- monoclinic Hf5N6Zr (space group P2/m), +1% uniaxial deformation along [010]: DFT (LDA) DOS within ~0.4 eV of EF 0.296 states/eV per atom